r2SCAN+rVV10 gives the reaction O-[C6H11]* + MoO2Cl2 → O-MoOCl2(O[C6H11])* at a full inhibitor layer of 3-hexyne (bound by hexyne + H* → C6H11*; 2.5 per nm²) on a-HfO$_2$ with a surface OH coverage of 6.7 per nm² (1.19 nm² cell) (remark: not checked against measurements; from a constrained structure, not a true saddle; one patch of a glass that a learned potential made) a TS energy relative to separated reactants of 0.96 eV and an activation energy from the adsorbed state of 1.39 eV.

rev-vdW-DF2//r2SCAN+rVV10 gives the reaction O-H* + Hf(OtBu)4 → O-Hf(OtBu)3* + tBuOH (Hf(OtBu)4 = tetrakis(tert-butoxo)hafnium) at a full inhibitor layer of butylphosphonic acid (bound by BuPO3H2 + OH* → PC4H10O3* + H2O; 3.4 per nm²), less one molecule per cell, on a-SiO$_2$ with a surface OH coverage of 4.1 per nm² (1.45 nm² cell) (remark: not checked against measurements; from a constrained structure, not a true saddle; one patch of a glass that a learned potential made; the slab has a lower form) a TS energy relative to separated reactants of 1.17 eV and an activation energy from the adsorbed state of 2.01 eV.